| formula | symmetry | case | method | result | measured |
|---|---|---|---|---|---|
| Pt2Ni2W | C2/m, no. 12 | - | LDA | average volume per atom 13 Å^3/atom | - |
| ZrO2 | P42/nmc, no. 137 | under uniaxial strain of +2% in the [100] direction | PBEsol | minimum optical phonon frequency ω_min at the Γ point (imaginary modes negative) 53.01 cm-1; κ_l,avg (300 K) 4.431 W m-1 K-1; κ_L (⊥ c, 300 K) 4.976 W m-1 K-1; lattice contribution to the c-axis thermal conductivity at 300 K 3.344 W m-1 K-1; κ_l,avg (300 K, no isotope scattering) 4.443 W m-1 K-1 | unstrained ZrO2 (tetragonal (Y-TZP), P42/nmc): thermal conductivity 3 W/(m K) (ceramic, yttria-stabilised); unstrained ZrO2 (tetragonal, P42/nmc): thermal conductivity 3 W/(m K) (ceramic, yttria-stabilised (Y-TZP)), thermal conductivity 2.5 W/(m K) (ceramic, 293 K, Y2O3-stabilised (Y-TZP)) |